According to HSE06, the strontium tin lead oxide Sr<sub>4</sub>SnPbO<sub>8</sub> (space group #12) has an electron band mass of 0.51 m0.

According to HSE12s, SiGe (space group #115) has a calculated direct band gap of 1.063 eV.

According to PBEsol, BaSiN<sub>2</sub> (space group #122) has a bulk elastic modulus of 140 GPa.

At the revTPSS level, the rubidium potassium calcium hydride RbKCaH<sub>4</sub> (space group #107) (+5.4% shear, axes [001] and [100]) shows a calculated band gap E<sub>g</sub> of 3.8 eV.

According to PET-OMat-S+D3(BJ) (machine-learned potential), GaTeI (space group #2) has an average volume per atom of 35 Å³/atom.

At the r2SCAN level, the Ni-Co compound Ni<sub>3</sub>Co (space group #221) (constrained to the Ni<sub>3</sub>Sn lattice) (remark: doubtful) shows a lowest optical-branch frequency at the BZ center (negative for an imaginary mode) of 148.8 cm⁻¹.

According to r2SCAN, the barium calcium selenide BaCaSe<sub>2</sub> (space group #166) has an average volume per atom of 31 Å³/atom.

According to PBEsol, Fr2Ag3Au3S4 (space group P-1) has an electron band mass of 0.36 m0.

According to PBEsol+SOC, Y2B (space group R-3m) has a calculated band gap E<sub>g</sub> of 0.0 eV.

According to r2SCAN, In<sub>4</sub>AlAs<sub>3</sub>Sb<sub>2</sub> (space group #160) (-0.75% (0001) biaxial strain) (remark: without LO-TO splitting) has a highest Γ-point phonon frequency of 319 cm⁻¹.

According to MS-PBEl, V2GaC (space group R-3m) has a mean density of states in a window of roughly ±0.2 eV centred on E<sub>F</sub> of 0.649 states/eV per atom and a ⟨v<sub>F</sub>⟩ of 3.098 10⁵ m/s.

At the rSCAN level, barium cyanamide (space group #166) (-0.5% (0001) biaxial strain) shows a calculated band gap E<sub>g</sub> of 3.2 eV.

According to r²SCAN+SOC, TiHfCN (space group #119) has a ΔE<sub>f</sub> of -1.5 eV/atom.

At the LDA level, the Ti-Fe-Ni-Al compound TiFeNiAl (space group #216) ((001) biaxial strain, ε<sub>∥</sub> = +4.5%, ε<sub>⊥</sub> = 0) (remark: doubtful) shows a strain energy of 57.93 meV atom⁻¹ and an average in-plane stress (tensile positive) of 16.08 GPa.

At the HSE06 level, Ga<sub>2</sub>AlAsSe<sub>2</sub>S (space group #8) shows a frequency of the highest optical mode at Γ in the computed cell of 500.7 cm⁻¹ and a mixing energy relative to Ga<sub>2</sub>AlAsSe<sub>3</sub> and Ga<sub>2</sub>AlAsS<sub>3</sub> in the Cm structure of -8.712 meV atom⁻¹.

At the HSE06 level, the barium calcium copper silicide BaCaCu<sub>4</sub>Si<sub>4</sub> (space group #65) (constrained to the BaCaAu<sub>4</sub>Si<sub>4</sub> lattice) shows a lowest optical-branch frequency at the BZ center (negative for an imaginary mode) of 42.36 cm⁻¹.

At the PBEsol level, the Mo-Ru-Ni compound Mo<sub>2</sub>RuNi (space group #65) shows a bulk elastic modulus of 283 GPa.

At the SevenNet-0 (machine-learned potential) level, MgBeZn2O4 (space group P3m1) shows an average volume per atom of 11 Å³/atom.

At the PBEsol level, In5N3P2 (space group R-3m) (remark: without LO-TO splitting) shows a highest Γ-point phonon frequency of 425 cm⁻¹.

At the MACE-MPA-0 (machine-learned potential) level, HgCd<sub>3</sub>STe<sub>3</sub> (space group #38) shows a frequency of the highest optical mode at Γ in the computed cell of 225.4 cm⁻¹.

At the r2SCAN level, InAl2N3 (space group I-4m2) shows a length of lattice vector a of 3.227 Å, a unit-cell parameter c of 13.78 Å, a ρ of 4.878 g/cm3, an avg. NN distance r<sub>NN</sub> of 1.945 Å, a minimum distance from Al to its nearest neighbors of 1.905 Å and a distance from Al to its farthest first-shell neighbor of 1.917 Å.

According to PBEsol, the Ta-Ni-Al compound TaNi<sub>2</sub>Al<sub>3</sub> (space group #123) has a basal-plane ρλ of 13.05 10⁻¹⁶ Ω m², a ρ<sub>0λ</sub> along c of 12.11 10⁻¹⁶ Ω m², a Hill-averaged Poisson ratio of 0.282, a longitudinal wave velocity of the polycrystalline aggregate of 6.027 km s⁻¹, a transverse wave speed c<sub>T</sub> in a polycrystalline solid of 3.323 km s⁻¹ and a Debye temperature from elastic constants of 466.4 K.

At the r2SCAN level, the Na-Li-Ag-Bi compound NaLiAgBi (space group #216) shows a mean density of states in a window of roughly ±0.2 eV centred on E<sub>F</sub> of 0.013 states/eV per atom.

At the PET-MAD-S 1.6 (machine-learned potential) level, enargite-type copper thiophosphate (+0.8% (001) biaxial strain) shows a strain energy of 1.035 meV atom⁻¹ and an average in-plane stress (tensile positive) of 1.245 GPa.